First-principles data

cubic W (Im3̄m, No. 229), vacancy-trapped oxygen, O coordinated by 5 W | r2SCAN (remark: not checked against measurements) | binding energy of interstitial O to the vacancy (positive if they attract, without zero-point energy) 3.31 eV | binding energy of interstitial O to the vacancy (positive if they attract, with zero-point energy) 3.36 eV
wurtzite GaN with Yb on 4.17% of the cation sites, stress-free, one quasi-random Ga46Yb2N48 cell, single domain | LDA (remark: not checked against measurements) | elastic constant C11 347 GPa | elastic constant C12 138 GPa | elastic constant C13 107 GPa | elastic constant C33 376 GPa | elastic constant C44 90 GPa
reaction Ru(cymene)(chd)* + O* → Ru(cyclo[CH2CHCHCHCHCH])(cymene)* + OH* on Ru(10-11), chd: 1,3-cyclohexadiene, cymene: p-cymene | harmonic transition-state theory on r2SCAN+rVV10//rev-vdW-DF2 (remark: the same calculation in rev-vdW-DF2 missed its lab check on barriers) | log10 of the forward rate constant in s⁻¹ (200 °C, per site at unit coverages) -6.4 | log10 of the forward rate constant in s⁻¹ (300 °C, per site at unit coverages) -3.0 | log10 of the forward rate constant in s⁻¹ (400 °C, per site at unit coverages) -0.6 | log10 of the backward rate constant in s⁻¹ (300 °C, per site at unit coverages) -32.1
(2×1)-reconstructed Si(100) carrying one H on every dimer atom, etch step (*Si)2(*SiH)SiF + HF(g) + HF(g) → (*Si)2SiF2 + *SiH2 + HF(g) (HF breaking the Si-Si dimer bond, with a second HF as the proton's relay), A = 1.18 nm² per surface cell | HSE06-D3(BJ)//r2SCAN+rVV10 (remark: r2SCAN+rVV10 missed its lab check on barriers) | activation barrier (from the adsorbed state) 1.54 eV | transition-state energy (relative to the separated reactants) 0.91 eV